{"compound": "Ba1 Cu1 Te2", "space_group": "P4/nmm, No. 129", "system": "(001)-oriented surface", "method": "r2SCAN+rVV10", "work function φ [eV]": 4.90}